amorphous SiO2 with 4.1 OH per nm², reaction O-H* + Mo(C6H6)2 → O-Mo(C6H6)(C6H6·H)* at a full inhibitor layer of bis(dimethylamino)dimethylsilane (bound by SiMe2(NMe2)2 + H* → SiC4H12N* + C2H7N; 2.1 per nm²), less one molecule per cell,, 1.45 nm² cell, gas at 10 Pa by transition-state theory on optB88-vdW//r²SCAN+rVV10 (remark: not checked against measurements; a spectator ligand has slipped on or left its metal; a structure isn't fully relaxed; one patch of a glass that a learned potential made; the product can fall back, so it assumes a further step that takes 1 s; the reference layer relaxed to a lower form; the slab has a lower form; with estimated vibrations) -> log10 of net reaction events per site per second at 150 °C, disregarding competing reactions -10.6, log10 of net reaction events per site per second at 250 °C, disregarding competing reactions -8.8, log10 of net reaction events per site per second at 350 °C, disregarding competing reactions -8.9